gaseous ZnEt, name: ethylzinc; ωB97M-V//ωB97X-D3(BJ); proportion of Zn 4s character in the vertically ionised molecular orbital 48 %; proportion of C 2p character in the vertically ionised molecular orbital 30 %; proportion of C 2s character in the vertically ionised molecular orbital 5 %; ionized-orbital character not attributable to occupied free-atom shells (vertical ionization) 13 %; rms radius of the orbital vacated by ionization without geometry relaxation 2.0 angstrom